DFT results

rev-vdW-DF2 predicts that AlB2N3 in R-3c has a min. optical phonon freq. at Γ (imag. as negative) of 12.25 cm-1.
SevenNet-0 (machine-learned potential) gives orthorhombic Al₃N₂P in Imm2 a min. optical phonon freq. at Γ (imag. as negative) of 172.6 cm-1.
SevenNet-0 (machine-learned potential) predicts that BaSrZr2O6 in I-42m has a min. optical phonon freq. at Γ (imag. as negative) of -55.89 cm-1.
PET-OMat-S (machine-learned potential) gives hexagonal SiGe in P6̄m2 a min. optical phonon freq. at Γ (imag. as negative) of 75.78 cm-1.
DFT (PBEsol) predicts that anatase (TiO₂) (-3% equibiaxial strain in (100), other strain components zero) has a min. optical phonon freq. at Γ (imag. as negative) of 92.05 cm-1.
CHGNet 0.3.0 (machine-learned potential) predicts that TaMn₂ Laves phase ((0001) biaxial strain, ε = +0.8%) has a min. optical phonon freq. at Γ (imag. as negative) of 32.57 cm-1.
DFT (PBEsol) gives tetragonal BaAgTeF in P4/nmm a min. optical phonon freq. at Γ (imag. as negative) of 34.38 cm-1, an average high-frequency dielectric constant of 6.649 and a direction-averaged n(0) of 2.579.
DFT (PBE) predicts that orthorhombic InGaAlP₃ in Imm2 has a min. optical phonon freq. at Γ (imag. as negative) of 75.51 cm-1, an average high-frequency dielectric constant of 10.00 and a direction-averaged n(0) of 3.162.
PET-OMAD-S (machine-learned potential) predicts that rhombohedral TiSiC₂ in R3m has a min. optical phonon freq. at Γ (imag. as negative) of 71.50 cm-1.
SevenNet-l3i5 (machine-learned potential) predicts that rhombohedral MgZnSi₂O₆ in R3 has a min. optical phonon freq. at Γ (imag. as negative) of 152.7 cm-1.
DFT (PBEsol) predicts that cubic In₂Sn in Fm3̄m has a min. optical phonon freq. at Γ (imag. as negative) of 92.19 cm-1.
GFN1-xTB (tight binding) gives B6N5P in R3 a min. optical phonon freq. at Γ (imag. as negative) of 364.9 cm-1.
PET-OMat-S (machine-learned potential) predicts that trigonal Al₂SbAs in P3m1 has a min. optical phonon freq. at Γ (imag. as negative) of 58.70 cm-1.
DFT-LDA predicts that NbP in I41md (-4.5% biaxial strain in the (100) plane) has a min. optical phonon freq. at Γ (imag. as negative) of 195.8 cm-1.
PET-MAD-S 1.6 (machine-learned potential) gives orthorhombic InGaBSb₃ in Imm2 a min. optical phonon freq. at Γ (imag. as negative) of 46.52 cm-1.
PBEsol+D3(BJ) gives rhombohedral HgZnSe₂ in R3m ((0001) biaxial strain, ε = +2%) a min. optical phonon freq. at Γ (imag. as negative) of 21.77 cm-1.
Stillinger-Weber (force field) predicts that tetragonal CdHgZn₂Te₄ in I4̄ has a min. optical phonon freq. at Γ (imag. as negative) of 68.68 cm-1.
GFN1-xTB (tight binding) gives trigonal Ge₂Sn₉C in P3m1 a min. optical phonon freq. at Γ (imag. as negative) of -249.8 cm-1.
SevenNet-l3i5 (machine-learned potential) predicts that tetragonal YPtGa₃ in I4̄m2 has a min. optical phonon freq. at Γ (imag. as negative) of -43.93 cm-1.
PET-MAD-S 1.6 (machine-learned potential) gives CdHgS2 in P4/mmm a min. optical phonon freq. at Γ (imag. as negative) of 52.96 cm-1.
MACE-MPA-0 (machine-learned potential) predicts that hexagonal Al₂ZnSnO₆ in P6̄m2 has a min. optical phonon freq. at Γ (imag. as negative) of -95.47 cm-1.
Tersoff (force field) gives orthorhombic Ge₃Si₅ in Amm2 ((100) biaxial strain, ε = +2%) a min. optical phonon freq. at Γ (imag. as negative) of 124.4 cm-1.
EAM (force field) predicts that rhombohedral PdPt₃ in R3̄m has a min. optical phonon freq. at Γ (imag. as negative) of 52.52 cm-1.
SevenNet-0 (machine-learned potential) gives tetragonal LaLuGa₂O₆ in P4/mmm a min. optical phonon freq. at Γ (imag. as negative) of -176.9 cm-1.